Calculations on the (10-14) face of magnesium palladium oxide MgPdO₃ (R3c) (top layer O, then Mg) with r2SCAN yield a work function φ of 5.28 eV.
With r2SCAN+rVV10, we obtain for the (100) face of lead selenide PbSe₃ (P2₁/m) (top layer Se, then Se and Pb) a change in distance of the outermost Se atoms from the slab midplane on relaxation of 0.02 Å.
With r2SCAN with HSE06 band edges, we obtain for Zn vacancy in Zn4Se3S (R3m) (site 3a at 0 0 0.25, in the growth that favours it most) a formation energy at the VBM for charge state +2 of 1.91 eV, a formation energy at the VBM for charge state -1 of 2.30 eV and a formation energy at the VBM for charge state -2 of 3.43 eV.
With r2SCAN, we obtain for the (10-10) face of silver titanium sulfide AgTi₃S₆ (P-31c) (top layer AgTi₂S₄, then Ti₂S₄) a change in distance of the outermost S atoms from the slab midplane on relaxation of 0.27 Å, a change in distance of the outermost Ag atoms from the slab midplane on relaxation of -0.30 Å and a change in distance of the outermost Ti atoms from the slab midplane on relaxation of -0.46 Å.
Calculations on the (10-10) face of intermetallic ScMgAu₂Zn₂ (P-3m1) (top layer half a layer of AuZn, then AuZn) with r2SCAN yield a work function φ of 4.32 eV.
With r2SCAN, we obtain for the (100) face of barium copper thorium sulfide Ba₂Cu₂ThS₅ (C2/m) (top layer Ba, then S, from the bulk band edges) a conduction band minimum below the vacuum level of 2.78 eV.
With r2SCAN+rVV10, we obtain for the rubidium thallium zirconium sulfide RbTlZrS₃ (P2₁/m) a computed minimum direct band gap with spin-orbit coupling of 1.47 eV.
With HSE06, we obtain for a fluorine monovacancy (V_F) in Sr₂TeF₂ (I4/mmm) a transition level ε(+1/0) measured from the VBM of 1.59 eV, a transition level ε(+1/0) measured down from the CBM of 1.53 eV, a transition level ε(0/-1) measured from the VBM of 2.86 eV and a transition level ε(0/-1) measured down from the CBM of 0.26 eV.
Calculations on an oxygen monovacancy (V_O) in SrGaO(BO₃) (Pbam) (8i position, fractional coordinates 0.01, 0.23, 0.3) with r2SCAN with HSE06 band edges (remark: further charges may be stable; By its imaginary polar vibration the perfect crystal would distort at 0 K, and these numbers are for the undistorted form) yield a transition level ε(+2/0) measured from the VBM of 3.30 eV and a transition level ε(+2/0) measured down from the CBM of 2.30 eV.
With r2SCAN with HSE06 band edges, we obtain for a germanium dopant on a boron site (Ge_B) in AgBO₂ (Cc) (reservoirs: phases into which the host would decompose) (remark: further charges may be stable) an E_form (EF at midgap) of 2.05 eV.
With r2SCAN+U, we obtain for Ni₃Sb₄O₆F₆ (I-43m) a NN Sb–O separation of 1.99 Å, a NN Ni–O separation of 2.02 Å and a NN Ni–F separation of 2.03 Å.
Calculations on hole self-trapping in rhodium tin sulfide RhSnS (P2₁/c) with r2SCAN (remark: no self-trapped carrier was found) yield a polaron binding energy of 0.00 eV.
With r2SCAN with HSE06 band edges, we obtain for Ca vacancy in diopside (CaMgSi2O6) (C2/c) a zero-phonon line (ZPL) for electron capture at q = -1 of 4.49 eV, a Franck–Condon relaxation energy on electron trapping by the -1 charge state of 1.44 eV, an average phonon energy ⟨ħω⟩ for electron trapping at a defect of charge -1 of 85 meV, a lower bound to the Huang-Rhys S factor for electron capture at a centre in charge state -1 of 16.9, a configuration-coordinate crossing-point barrier for electron capture by the -1 charge state of 1.62 eV and an emission maximum assuming radiative electron capture by a center of charge -1 of 3.05 eV.
Calculations on a tellurium monovacancy (V_Te) in Cu₂HgSiTe₃S (Cm) (2a position with (x, y, z) = (0.64, 0, 0.19)) with r2SCAN+rVV10 with HSE06 band edges yield a transition level ε(0/-1) measured from the VBM of 0.57 eV and a transition level ε(0/-1) measured down from the CBM of 0.22 eV.
Calculations on a neutral O vacancy in Sr2FeCrAsO3 (P4/nmm) (site 2c at 0.25 0.25 0.57, O-rich) with r2SCAN yield an E_f of 5.13 eV.
With r2SCAN with HSE06 band edges, we obtain for a lanthanum dopant on a strontium site (La_Sr) in SrHfSi₃O₉ (P-6c2) (in the growth limit that most favours this defect) an E_form (EF at midgap) of -0.33 eV.
Calculations on a cadmium self-interstitial (Cdᵢ) in cadmium zinc telluride CdZnTe₂ (P3m1) with r2SCAN+rVV10 with HSE06 band edges (remark: further charges may be stable) yield an unpaired-electron count n_unp at a net charge of +2 of 0.00, an unpaired-electron count n_unp at a net charge of +1 of 1 and an unpaired-electron count n_unp at a net charge of 0 of 0.00.
Calculations on a nitrogen dopant on a sulfur site (N_S) in potassium copper sulfide KCuS (Pnma) (in the growth limit that most favours this defect) with r2SCAN+rVV10 with HSE06 band edges yield a formation energy at the VBM for charge state +1 of 2.89 eV, a formation energy at the VBM for charge state 0 of 3.03 eV and a formation energy at the VBM for charge state -1 of 4.92 eV.
With r2SCAN, we obtain for the (010) surface of Ca2V2O7 (C2/m) (ending in Ca over 2 O, from the bulk band edges) a conduction band minimum below the vacuum level of 2.40 eV.
Calculations on a lithium dopant on a zinc site (Li_Zn) in ZnIn₂TeSe₃ (P1) with r2SCAN+rVV10 with HSE06 band edges (remark: further charges may be stable) yield a transition level ε(0/-1) measured from the VBM of 0.20 eV and a transition level ε(0/-1) measured down from the CBM of 1.46 eV.
With r2SCAN+rVV10, we obtain for a disordered solid solution of InP₁₋ₓAsₓ (x = 0.756) (F-43m) a mean atomic volume of 27.4 A^3/atom.
Calculations on an aluminum dopant on a silicon site (Al_Si) in X2 phase Y₂SiO₅ with r2SCAN with HSE06 band edges yield a FWHM at 300 K of the luminescence from electron capture by a centre of charge 0 of 0.71 eV.
Calculations on a nitrogen dopant on a selenium site (N_Se) in PdGeSeS₂ (C2/m) with HSE06 yield a transition level ε(0/-1) measured from the VBM of 1.34 eV and a transition level ε(0/-1) measured down from the CBM of 0.70 eV.
Calculations on Mo on Zr's site in ZrO2 (P42/nmc) with r2SCAN with HSE06 band edges yield a transition level ε(+2/+1) measured from the VBM of 2.89 eV, a transition level ε(+2/+1) measured down from the CBM of 2.81 eV, a transition level ε(+1/0) measured from the VBM of 3.15 eV, a transition level ε(+1/0) measured down from the CBM of 2.55 eV, a transition level ε(0/-1) measured from the VBM of 5.09 eV and a transition level ε(0/-1) measured down from the CBM of 0.61 eV.
With r2SCAN+rVV10 with HSE06 band edges, we obtain for a lithium dopant on a magnesium site (Li_Mg) in barium magnesium telluride BaMgTe₂ (Pnma) (in the growth limit that most favours this defect) (remark: further charges may be stable) a formation energy at the VBM for charge state 0 of 0.23 eV and a formation energy at the VBM for charge state -1 of 0.65 eV.
With r2SCAN+rVV10 with HSE06 band edges, we obtain for a ruthenium interstitial defect (Ruᵢ) in 2H-WSe₂ a transition level ε(+2/+1) measured from the VBM of 0.22 eV, a transition level ε(+2/+1) measured down from the CBM of 1.28 eV, a transition level ε(+1/0) measured from the VBM of 0.50 eV, a transition level ε(+1/0) measured down from the CBM of 1.00 eV, a transition level ε(0/-1) measured from the VBM of 0.90 eV and a transition level ε(0/-1) measured down from the CBM of 0.60 eV.
Calculations on a random alloy of Ti2.2Mn0.8AlC (Pm-3m) with r2SCAN yield a mean atomic volume of 14.1 A^3/atom.
With r2SCAN, we obtain for the (010) face of BaSi₂O₄(OH)₂·2H₂O (P2₁/c) (top layer H (out of O₂H), then H, OH, O, H, SiOH, 2 O (out of O₂H) and BaO) a height of occupied surface states above the valence-band maximum (VBM) of 0.20 eV, an energy separation of unfilled surface states below the conduction-band bottom of 0.15 eV and an isotropic surface stress f (tensile positive) of 0.9 N/m.
Calculations on the (010) face of intermetallic LaAgIn₂ (Cmcm) (top layer La, then 2 In) with r2SCAN yield a change in distance of the outermost La atoms from the slab midplane on relaxation of -0.12 Å.
Calculations on the (101) face of potassium samarium fluoride KSmF₄ (Pnma) (top layer F, then half a layer of F, K, half a layer of F and Sm) with r2SCAN yield a specific surface energy of 0.61 J/m².
With HSE06, we obtain for a pair made of a nitrogen dopant on a tellurium site and a phosphorus dopant on a tellurium site (N_Te–P_Te) in zinc telluride ZnTe (remark: shallow levels aren't counted) a lower limit of the stable charge-state range of -2 e.
With r2SCAN, we obtain for a disordered solid solution of Mn₃Ni₀.₅Cu₀.₅N (Pm-3m) a formation enthalpy of -0.35 eV atom⁻¹.